Computed values

Within PBEsol on r²SCAN geometries, interstitial beryllium (Beᵢ) diffusion in titanium (P6₃/mmc, no. 194) (remark: not checked against measurements) is found to have a formation energy of the highest transition state for Be migration, referenced to bulk Be of 2.12 eV.